First-principles data

monoclinic SrCo3O6 (space group #12) was studied in hybrid DFT (HSE06), where its calculated Eg^dir equals 2.80 eV. tetragonal LaCoRuGe2 (space group #119) was studied in DFT (r2SCAN), where its CIELAB lightness equals 73, its CIELAB red-green coordinate a* equals -4, its b* equals 4 and its C* (CIELAB color) equals 6. Within hybrid DFT (HSE06), trigonal SrScInCl6 (space group #163) is found to have a calculated Eg^dir of 3.75 eV and a calculated band gap with SOC of 3.59 eV. BaBSe3 (space group C2/m) was studied in r2SCAN+rVV10, where its unscreened Drude plasma energy equals 3.54 eV, its minimum unscreened plasma energy over polarizations equals 0.08 eV, its energy of the lowest-lying plasmon equals 2.56 eV, its interband absorption onset energy equals 3.09 eV, its width of the transparent region above the plasmon frequency equals 0.53 eV and its solar absorptance of an opaque sample equals 65 %. Within DFT (r2SCAN), tetragonal CaPtAuAl2 (space group #129) is found to have an absorption cross section per unit volume of a small sphere in water from 400 to 700 nm of 26 μm²/μm³ and an absorption cross section per unit volume of a small sphere in water from 700 to 1350 nm of 3.3 μm²/μm³. Within DFT (r2SCAN), cubic Tm4Os7Ge6 (space group #229) is found to have a 450 nm reflectance of 43 %, a 550 nm reflectance of 46 %, a 633 nm reflectance of 46 % and a 650 nm reflectance of 49 %. Within DFT (r2SCAN), rhombohedral La2Pd6GeB (space group #166) is found to have an average volume per atom of 18.4 Å³/atom. cubic Gd4IrCd (space group #216) was studied in DFT (r2SCAN), where its Gd 5d PDOS per atom integrated over occupied states equals 2.2, its gadolinium 5d band centre (filled states only, Fermi level at zero) equals -1.64 eV, its Gd 4f PDOS per atom integrated over occupied states equals 7.0, its gadolinium 4f band centre (filled states only, Fermi level at zero) equals -5.39 eV, its Ir 5d PDOS per atom integrated over occupied states equals 8.0 and its iridium 5d band centre (filled states only, Fermi level at zero) equals -2.78 eV. monoclinic KSH (space group #11) was studied in GW (G0W0 from r2SCAN), where its calculated Eg^dir equals 5.95 eV, its quasiparticle renormalization factor Z at the VBM equals 0.79 and its Z(CBM) equals 0.85. cubic VMnRuSi (space group #216) was studied in DFT (r2SCAN), where its orbital-resolved DOS at EF for V 3d (eV⁻¹ per V atom) equals 0.20, its orbital-resolved DOS at EF for Mn 3d (eV⁻¹ per Mn atom) equals 0.28, its orbital-resolved DOS at EF for Ru 4d (eV⁻¹ per Ru atom) equals 0.13 and its orbital-resolved DOS at EF for Si 3p (eV⁻¹ per Si atom) equals 0.010. tetragonal Mg4Ir (space group #87) was studied in DFT (r2SCAN), where its Ir 5d PDOS per atom integrated over occupied states equals 8.7 and its iridium 5d band centre (filled states only, Fermi level at zero) equals -2.24 eV. Within DFT (r2SCAN), Ca2Co5B4 (space group Fmmm) is found to have a magnetic moment per atom of 0.01 μB per atom. Within r2SCAN+U, monoclinic Na2Ni2B12O21 (space group #15) is found to have an average QTAIM charge of Na of 0.91 e, an average QTAIM charge of Ni of 1.40 e, an average QTAIM charge of B of 2.43 e and an average QTAIM charge of O of -1.61 e. orthorhombic BaRhBiSb (space group #63) was studied in r2SCAN+rVV10, where its E_form equals -0.82 eV per atom. Within DFT (r2SCAN), orthorhombic RbNaReH9 (space group #62) is found to have an average volume per atom of 11.0 Å³/atom. Within DFT (r2SCAN), tetragonal SrIr4Sn6 (space group #121) is found to have a 450 nm reflectance of 47 %, a 550 nm reflectance of 50 %, a 633 nm reflectance of 43 % and a 650 nm reflectance of 42 %. Within DFT (r2SCAN), tetragonal HfRuPtGa (space group #119) is found to have an E_form of -0.83 eV per atom. orthorhombic Au3SnBi2 (space group #63) was studied in r2SCAN+rVV10, where its 450 nm reflectance equals 62 %, its 550 nm reflectance equals 66 %, its 633 nm reflectance equals 69 % and its 650 nm reflectance equals 70 %. monoclinic Ba2RhIn (space group #8) was studied in r2SCAN+rVV10, where its μ0M equals 0.034 T and its spin polarization ratio at the Fermi level equals 11 %. Within r2SCAN+U, rhombohedral YMoF6 (space group #148) is found to have an E_form of -3.60 eV per atom. Within DFT (r2SCAN), hexagonal Sr3Ga4Al2 (space group #187) is found to have an absorptive part of the interband relative permittivity at 3 eV of 15 and an absorptive part of the interband relative permittivity at 5 eV of 5.9. cubic Pb3P2S8 (space group #198) was studied in r2SCAN+rVV10 shifted to the HSE06 gap, where its n(0) equals 2.59, its high-frequency dielectric constant equals 6.68, its RI at 589 nm equals 2.77, its Abbe number Vd equals 11, its threshold energy for direct absorption of 1 per micrometer equals 3.13 eV and its calculated energy difference ΔE (absorption onset minus band gap) equals 0.12 eV. Within DFT (r2SCAN), monoclinic NiInS2 (space group #9) is found to have a sulfur 3p band centre (filled states only, Fermi level at zero) of -4.94 eV. Within DFT (r2SCAN), orthorhombic SrNiZn2 (space group #63) is found to have an average volume per atom of 20.0 Å³/atom.